First-principles data

CH2CHCCH2 adsorbed on Rh(211)
functional: rev-vdW-DF2
net Bader charge of the adsorbate: -0.34 e
ΔΦ upon adsorption (1 adsorbate per 1.07 nm²): -0.42 eV
highest adsorbate normal-mode frequency (harmonic approximation): 3010 1/cm

OH-terminated α-cristobalite SiO₂(101) bearing 4.9 single Si–OH groups per square nanometer, Zr atom (in C4H13N2OZr; bonded to 2 N and O, and to 2 O of the surface) of the adsorbed product of the step O-Zr(NMe2)3* + H2O → O-Zr(NMe2)2(OH)* + HNMe2 (earlier: Zr(NMe2)4 binds at O-H and loses NMe2 as HNMe2), adsorbate coverage of 0.61 per nm²
functional: HSE06 ΔSCF on r2SCAN+rVV10 geometries
remark: its lab check passed, but had no case like this; its calibration, in a metal, may not carry over; the product may have lower forms; less sure for a transition metal in a compound
Zr 3d5/2 binding energy (referenced to the vacuum level of the adsorbate-free surface, calibrated to one measured line): 187.06 eV